First-principles data

Task: estimate the LDA result for Si6Ge5C in P31m.
Answer: energy of mixing from SiC and SiGe in the P63mc structure 101.7 meV/atom